Computed values

anhydrite (calcium sulfate), (100) facet, 10.5 Å film
functional: r2SCAN
γ_surf: 0.35 J/m2